NaCl-type RbH
functional: PET-OMAD-S (machine-learned potential)
Poisson's ratio (Hill average): 0.253
longitudinal speed of sound in a polycrystal: 3.155 km/s
transverse speed of sound in a polycrystal: 1.815 km/s
elastic Debye temperature: 202.2 K

Cu₂SiO₃ (Cmc2₁, #36), +1.6% biaxial strain in the (100) plane
functional: HSE06+D3(BJ)
remark: without LO-TO splitting
highest zone-center phonon frequency: 1116 cm⁻¹

Ga₅P₃Se₃ (Pmm2, #25)
functional: PBEsol
bulk modulus: 56 GPa

BaAl2Se4 (Cccm)
functional: HSE06
theoretical smallest direct gap: 4.133 eV